Calculated properties

crystal; case; method; remark; result
amorphous InGaZnO4 (cooled at 270 K/ps); O atom (neighbours Ga at 1.80 Å (which has 4 O), Zn at 1.93 Å (5 O), In at 2.10 Å (6 O)), defect-free, quenched sample 2, 1 eV broadening, energy scale calibrated to ZnO's measured peak; r2SCAN with a full core hole; "such values missed their lab check; a learned potential made the glass"; "onset of the O K-edge absorption (where the cross-section reaches 0.25 Mb) 531.93 eV; centroid of the O K-edge absorption (over 528 to 548 eV) 538.67 eV; peak energy of the O K-edge absorption (1st of 2 peaks) 536.6 eV; peak energy of the O K-edge absorption (2nd of 2 peaks) 541.9 eV"
amorphous In-Ga-Zn oxide (In:Ga:Zn = 1:1:2); O atom (neighbours Zn at 1.91 Å (which has 4 O), Zn at 1.93 Å (4 O), In at 2.09 Å (6 O)), defect-free, quenched sample 3, 1 eV broadening, energy scale calibrated to ZnO's measured peak; r2SCAN with a full core hole; "such values missed their lab check; a learned potential made the glass"; "onset of the O K-edge absorption (where the cross-section reaches 0.25 Mb) 531.88 eV; centroid of the O K-edge absorption (over 528 to 548 eV) 538.12 eV; peak energy of the O K-edge absorption (1st of 2 peaks) 534.4 eV; peak energy of the O K-edge absorption (2nd of 2 peaks) 537.3 eV"
amorphous InGaZnO_x (In/Ga/Zn molar ratio 10/1/1); "O atom (neighbours In at 2.08 Å (which has 6 O), In at 2.18 Å (6 O), In at 2.26 Å (6 O), In at 2.63 Å (5 O); 2.6 Å from the defect) at an O vacancy (charge 0; the missing O was bonded to 2 In and 1 Zn; nearest metals In at 1.7 Å, In at 1.9 Å, Zn at 2.1 Å, In at 3.4 Å and In at 3.5 Å), 1 eV broadening, energy scale calibrated to ZnO's measured peak"; r2SCAN with a full core hole; "such values missed their lab check; a learned potential made the glass; it may ionize in a larger cell"; "onset of the O K-edge absorption (where the cross-section reaches 0.25 Mb) 531.29 eV; centroid of the O K-edge absorption (over 528 to 548 eV) 538.17 eV; peak energy of the O K-edge absorption (1st of 2 peaks) 533.4 eV; peak energy of the O K-edge absorption (2nd of 2 peaks) 538.9 eV"
amorphous InGaZnO_x (In/Ga/Zn molar ratio 4/2/3); mean spectrum of 32 random O atoms, defect-free, 1 eV broadening, energy scale calibrated to ZnO's measured peak; r2SCAN with a full core hole; "such values missed their lab check; a learned potential made the glass"; "onset of the O K-edge absorption (where the cross-section reaches 0.25 Mb) 531.76 eV; centroid of the O K-edge absorption (over 528 to 548 eV) 538.53 eV; peak energy of the O K-edge absorption (the only peak) 534.2 eV"
amorphous In-Ga-Zn oxide (In:Ga:Zn = 1:3:2); O atom (neighbours Ga at 1.92 Å (which has 4 O), In at 2.17 Å (5 O), In at 2.22 Å (6 O), In at 2.47 Å (6 O)), defect-free, quenched sample 1, 1 eV broadening, energy scale calibrated to ZnO's measured peak; r2SCAN with half a core hole; "such values missed their lab check; a learned potential made the glass"; "onset of the O K-edge absorption (where the cross-section reaches 0.25 Mb) 531.75 eV; centroid of the O K-edge absorption (over 528 to 548 eV) 538.55 eV; peak energy of the O K-edge absorption (1st of 4 peaks) 533.6 eV; peak energy of the O K-edge absorption (2nd of 4 peaks) 537.6 eV; peak energy of the O K-edge absorption (3rd of 4 peaks) 539.4 eV; peak energy of the O K-edge absorption (4th of 4 peaks) 541.3 eV"
amorphous In-Ga-Zn oxide (In:Ga:Zn = 1:1:4); O atom (neighbours Zn at 1.96 Å (which has 4 O), Zn at 1.97 Å (4 O), Zn at 2.01 Å (4 O), In at 2.22 Å (6 O)), defect-free, quenched sample 1, 1 eV broadening, energy scale calibrated to ZnO's measured peak; r2SCAN with half a core hole; "such values missed their lab check; a learned potential made the glass"; "onset of the O K-edge absorption (where the cross-section reaches 0.25 Mb) 531.62 eV; centroid of the O K-edge absorption (over 528 to 548 eV) 538.88 eV; peak energy of the O K-edge absorption (1st of 3 peaks) 535.7 eV; peak energy of the O K-edge absorption (2nd of 3 peaks) 539.2 eV; peak energy of the O K-edge absorption (3rd of 3 peaks) 546.5 eV"
amorphous Ga2O3; O atom (of those within 4 Å) whose 1s level changes most at an O vacancy (charge 0); r2SCAN with a full core hole; "such values missed their lab check; a learned potential made the glass; some sites include a lasting rearrangement of the glass"; "onset of the O K-edge absorption (where the cross-section reaches 0.25 Mb, with 1 eV broadening, calibrated to ZnO's measured peak, mean over 17 sites) 532.51 eV; onset of the O K-edge absorption (where the cross-section reaches 0.25 Mb, with 1 eV broadening, calibrated to ZnO's measured peak, lowest of 17 sites) 531.52 eV; onset of the O K-edge absorption (where the cross-section reaches 0.25 Mb, with 1 eV broadening, calibrated to ZnO's measured peak, highest of 17 sites) 533.22 eV; scatter (1σ) of the onset of the O K-edge absorption (over 17 sites) 0.48 eV; onset of the O K-edge absorption (where the cross-section reaches 0.25 Mb, with 1 eV broadening, calibrated to ZnO's measured peak, mean over the 12 sites where it's bonded to 3 Ga) 532.66 eV; onset of the O K-edge absorption (where the cross-section reaches 0.25 Mb, with 1 eV broadening, calibrated to ZnO's measured peak, mean over the 3 sites where it's bonded to 4 Ga) 532.49 eV"
a-In-Ga-O (cation ratio In:Ga = 3:1); mean spectrum of 32 random O atoms, defect-free, 1 eV broadening, energy scale calibrated to ZnO's measured peak; r2SCAN with a full core hole; "such values missed their lab check; a learned potential made the glass"; "onset of the O K-edge absorption (where the cross-section reaches 0.25 Mb) 531.78 eV; centroid of the O K-edge absorption (over 528 to 548 eV) 538.34 eV; peak energy of the O K-edge absorption (1st of 2 peaks) 533.7 eV; peak energy of the O K-edge absorption (2nd of 2 peaks) 537.9 eV"
amorphous InGaZnO_x (In/Ga/Zn molar ratio 5/1/6); "O atom (of a hydroxyl; neighbours In at 2.15 Å (which has 6 O), In at 2.19 Å (6 O), In at 2.37 Å (5 O); H at 0.971 Å; 0.97 Å from the defect) at interstitial H (charge +1; as a hydroxyl; nearest metals In at 2.6 Å, In at 2.6 Å, In at 2.7 Å, In at 2.8 Å and Zn at 3.5 Å), 1 eV broadening, energy scale calibrated to ZnO's measured peak"; r2SCAN with half a core hole; "such values missed their lab check; a learned potential made the glass; includes a lasting rearrangement of the glass"; "onset of the O K-edge absorption (where the cross-section reaches 0.25 Mb) 533.40 eV; centroid of the O K-edge absorption (over 528 to 548 eV) 540.01 eV; peak energy of the O K-edge absorption (1st of 2 peaks) 539.5 eV; peak energy of the O K-edge absorption (2nd of 2 peaks) 543.1 eV"
amorphous InGaZnO_x (In/Ga/Zn molar ratio 2/2/1); O atom (neighbours Ga at 1.86 Å (which has 5 O), Ga at 1.88 Å (4 O), Zn at 2.13 Å (5 O)), defect-free, quenched sample 2, 1 eV broadening, energy scale calibrated to ZnO's measured peak; r2SCAN with half a core hole; "such values missed their lab check; a learned potential made the glass"; "onset of the O K-edge absorption (where the cross-section reaches 0.25 Mb) 532.12 eV; centroid of the O K-edge absorption (over 528 to 548 eV) 538.97 eV; peak energy of the O K-edge absorption (1st of 3 peaks) 536.6 eV; peak energy of the O K-edge absorption (2nd of 3 peaks) 538.3 eV; peak energy of the O K-edge absorption (3rd of 3 peaks) 545.5 eV"
amorphous InGaZnO_x (In/Ga/Zn molar ratio 5/1/3); "O atom (neighbours Ga at 1.84 Å (which has 4 O), Ga at 1.91 Å (3 O), In at 2.16 Å (6 O); 3.09 Å from the defect) at an O vacancy (charge 0; the missing O was bonded to 2 In, 1 Ga and 1 Zn; nearest metals Ga at 1.7 Å, Zn at 1.7 Å, In at 2.5 Å, In at 3.0 Å and Ga at 3.5 Å), 1 eV broadening, energy scale calibrated to ZnO's measured peak"; LAK with a full core hole on r2SCAN geometries; "such values missed their lab check; a learned potential made the glass"; "onset of the O K-edge absorption (where the cross-section reaches 0.25 Mb) 532.12 eV; centroid of the O K-edge absorption (over 528 to 548 eV) 538.52 eV; peak energy of the O K-edge absorption (1st of 3 peaks) 535.4 eV; peak energy of the O K-edge absorption (2nd of 3 peaks) 538.7 eV; peak energy of the O K-edge absorption (3rd of 3 peaks) 545.6 eV"
a-In-Zn-O (cation ratio In:Zn = 1:1); hydroxyl's O at interstitial H (charge +1); r2SCAN with a full core hole; "such values missed their lab check; a learned potential made the glass; some sites aren't minima in HSE06; most sites include a lasting rearrangement of the glass"; "onset of the O K-edge absorption (where the cross-section reaches 0.25 Mb, with 1 eV broadening, calibrated to ZnO's measured peak, mean over the 3 sites where it's bonded to 1 In and 2 Zn) 533.57 eV; onset of the O K-edge absorption (where the cross-section reaches 0.25 Mb, with 1 eV broadening, calibrated to ZnO's measured peak, mean over the 3 sites where it's bonded to 3 Zn) 533.42 eV; centroid of the O K-edge absorption (over 528 to 548 eV, with 1 eV broadening, calibrated to ZnO's measured peak, mean over 15 sites) 539.32 eV; centroid of the O K-edge absorption (over 528 to 548 eV, with 1 eV broadening, calibrated to ZnO's measured peak, lowest of 15 sites) 538.77 eV; centroid of the O K-edge absorption (over 528 to 548 eV, with 1 eV broadening, calibrated to ZnO's measured peak, highest of 15 sites) 539.68 eV; scatter (1σ) of the centroid of the O K-edge absorption (over 15 sites) 0.24 eV"